Computed values

| compound | case | functional | remark | zinc-67 quadrupolar coupling C_Q [MHz] | asymmetry ηQ of the quadrupole coupling tensor |
|---|---|---|---|---|---|
| a-InGaZnO4 at a low density of 5.53 g/cm³ | Zn atom (bonded to 4 O; 3.85 Å from the defect) at interstitial H (charge +1; as a hydroxyl; nearest metals In at 2.6 Å, Ga at 2.6 Å, In at 3.0 Å, Ga at 3.0 Å and Zn at 3.5 Å) | r2SCAN meta-GGA | such values missed their lab check; a learned potential made the glass; includes a lasting rearrangement of the glass; the sign means little, as η is near 1 | -21.1 | 0.96 |